| Crystal | Case | Theory | Remark | Bond dissociation energy at 0 K [eV] |
|---|---|---|---|---|
| gas-phase dissociation Al(OEt) → Al + OEt | - | CCSD(T)//ωB97X-D3(BJ) | not checked against measurements; a structure keeps a stray imaginary mode | 5.07 |
| the gas-phase dissociation Ag(PH3) → Ag + PH3 | - | CCSD(T)//ωB97X-D3(BJ) | not checked against measurements | 0.18 |
| Cl atom loss from gaseous SnCl3 to form SnCl2 | - | r²SCAN-D4//ωB97X-D3(BJ) | not checked against measurements | 2.01 |
| the gas-phase dissociation Sc(SH) → Sc + SH | - | CCSD(T)//ωB97X-D3(BJ) | not checked against measurements; a ground state's spin is unsure | 3.18 |
| gas-phase dissociation SiMe3(CH2Ph) → SiMe2(CH2Ph) + CH3 | - | B2GP-PLYP-D3(BJ)//ωB97X-D3(BJ) | not checked against measurements | 3.84 |
| gas-phase dissociation 1,4-C6H4F2 → C6H4F (SMILES Fc1cc[c]cc1) + F | parent molecule: 1,4-difluorobenzene | r²SCAN-D4//ωB97X-D3(BJ) | not checked against measurements | 5.30 |
| the gas-phase dissociation CoCl2(tmeda) → CoCl2 + tmeda | tmeda: tetramethylethylenediamine | r²SCAN-D4//ωB97X-D3(BJ) | not checked against measurements | 2.23 |
| unimolecular gas-phase decomposition of CF3CH2 to CF3 + CH2 | parent molecule: 2,2,2-trifluoroethyl radical | r²SCAN-D4//ωB97X-D3(BJ) | not checked against measurements | 4.36 |
| gas-phase dissociation InF3(PMe3) → InF3 + PMe3 | - | ωB97M-V//ωB97X-D3(BJ) | not checked against measurements | 1.61 |
| gas-phase dissociation GeMe2Br2 → GeMeBr2 + CH3 | - | CCSD(T)//ωB97X-D3(BJ) | not checked against measurements | 3.36 |
| the gas-phase dissociation Ru(allyl)Br(CO)3 → RuBr(CO)3 + allyl | - | r²SCAN-D4//ωB97X-D3(BJ) | not checked against measurements | 2.44 |
| gas-phase dissociation Ir(Me-amd)(C2H4)2 → Ir(Me-amd)(C2H4) + C2H4 | Me-amd: N,N'-dimethylacetamidinato | r²SCAN-D4//ωB97X-D3(BJ) | not checked against measurements | 2.26 |
| gas-phase dissociation ZnEtCl → ZnCl + C2H5 | - | PBE0-D3(BJ)//ωB97X-D3(BJ) | not checked against measurements | 2.82 |
| the gas-phase dissociation SeH(vinyl) → Se(vinyl) + H | - | B2GP-PLYP-D3(BJ)//ωB97X-D3(BJ) | not checked against measurements | 3.02 |
| gas-phase dissociation WCp(NO) → W(NO) + Cp | - | r²SCAN-D4//ωB97X-D3(BJ) | not checked against measurements; a ground state's spin is unsure | 4.11 |
| gas-phase dissociation BMe2(StBu) → BMe2 + StBu | - | ωB97M-V//ωB97X-D3(BJ) | not checked against measurements | 4.55 |
| splitting of AlBr(g) into atomic aluminum and atomic bromine | - | B2GP-PLYP-D3(BJ)//ωB97X-D3(BJ) | not checked against measurements | 4.48 |
| unimolecular gas-phase decomposition of CoI(CO)3 to CoI(CO)2 + CO | - | r²SCAN-D4//ωB97X-D3(BJ) | not checked against measurements; a ground state's spin is unsure | 1.29 |
| gas-phase dissociation GaMe2(OSiH3) → GaMe2 + SiH3O | - | r²SCAN-D4//ωB97X-D3(BJ) | not checked against measurements | 4.71 |
| gas-phase dissociation SiH2Et → SiH2 + C2H5 | - | PBE0-D3(BJ)//ωB97X-D3(BJ) | not checked against measurements | 2.73 |
| gas-phase dissociation Rh(EtCp)(C2H4)2 → Rh(EtCp)(C2H4) + C2H4 | - | r²SCAN-D4//ωB97X-D3(BJ) | not checked against measurements | 1.79 |
| gas-phase dissociation [AlMe2(OiPr)]2 → AlMe2(OiPr) + AlMe2(OiPr) | - | r²SCAN-D4//ωB97X-D3(BJ) | not checked against measurements | 2.61 |
| the gas-phase dissociation IrCp(PF3) → IrCp + PF3 | - | B2GP-PLYP-D3(BJ)//ωB97X-D3(BJ) | not checked against measurements; a ground state's spin is unsure | 3.02 |
| gas-phase dissociation Ga(NEt2) → Ga + NEt2 | - | ωB97M-V//ωB97X-D3(BJ) | not checked against measurements | 3.04 |
| O atom loss from gaseous As(O)H to form AsH | - | r²SCAN-D4//ωB97X-D3(BJ) | not checked against measurements | 4.57 |
| the gas-phase dissociation HfMe(NMe2) → Hf(NMe2) + CH3 | - | B2GP-PLYP-D3(BJ)//ωB97X-D3(BJ) | not checked against measurements; the spin-orbit correction may lower a closed shell slightly too much | 3.02 |
| gas-phase dissociation pyridazine → C4H3N2 (SMILES [c]1ccnnc1) + H | - | PBE0-D3(BJ)//ωB97X-D3(BJ) | not checked against measurements | 4.60 |
| gas-phase dissociation LaCl3(NHMe2) → LaCl2(NHMe2) + Cl | - | r²SCAN-D4//ωB97X-D3(BJ) | not checked against measurements | 5.58 |
| gas-phase dissociation Si(OMe)3(OPh) → Si(OMe)3 + OPh | - | ωB97M-V//ωB97X-D3(BJ) | not checked against measurements | 4.64 |
| Cl atom loss from gaseous SbOCl2 to form SbOCl | - | B2GP-PLYP-D3(BJ)//ωB97X-D3(BJ) | not checked against measurements | 1.49 |
| F atom loss from gaseous CrO2F2 to form CrO2F | - | PBE0-D3(BJ)//ωB97X-D3(BJ) | not checked against measurements; the double hybrid and the other functionals disagree | 4.14 |
| Cl atom loss from gaseous ScCl2Br to form ScClBr | - | CCSD(T)//ωB97X-D3(BJ) | not checked against measurements | 5.41 |